Simulation summary

formula; space group; case; functional; remark; lowest vibrational frequency of a small supercell strained 18% in tension (rigid translations removed, imaginary shown as negative) [THz]; lowest vibrational frequency of a small supercell strained 21% in tension (rigid translations removed, imaginary shown as negative) [THz]
tetragonal Al3Nb; I4/mmm; D0₂₂, uniaxial deformation normal to (001) with the transverse lattice clamped; r2SCAN; past the first instability in r2SCAN; -1.50; -2.71